First-principles data

When a parallel-plate capacitor of wurtzite-type Al0.67Sc0.33N(0001) with both Mo(110) plates grounded (8 cation planes thick, ordered alloy with zigzag chains of the rarer cation, bcc Mo strained to fit the film, abrupt single-domain model, with Ta in place of the metal of the electrode's first plane at its top interface, polarized toward the top interface) is calculated with r²SCAN+rVV10 (remark: not checked against measurements), the ΔSBH_n (top interface, relative to unmodified) is 0.05 eV.

We ran TASK on r²SCAN+rVV10 geometries on a shorted capacitor of polar (Pca21) Hf0.5Zr0.5O2 (001) between Ti-ended TiN(111) electrodes (8 cation planes thick, ordered alloy, rock-salt TiN strained to fit the film, abrupt single-domain model, polarization counted from cubic fluorite, with W in place of the metal of the electrode's first plane at its top interface, polarized away from the top interface) (remark: not checked against measurements; the film became distorted at an interface; the reference film became distorted at an interface) and found that its ΔSBH_n (top interface, relative to unmodified) is 0.48 eV.

We ran RPBE on r²SCAN+rVV10 geometries on an MFM capacitor at V = 0 (film: Pca21 Hf0.5Zr0.5O2 (001), both electrodes: Mo (110)) (8-cation-plane ordered-alloy film, bcc Mo electrodes strained to the film's in-plane lattice, abrupt monodomain model, P referenced to cubic fluorite, top electrode's interfacial plane replaced by W, polarization directed toward the top interface) (remark: not checked against measurements) and found that its ΔSBH_n (top interface, relative to unmodified) is 0.47 eV.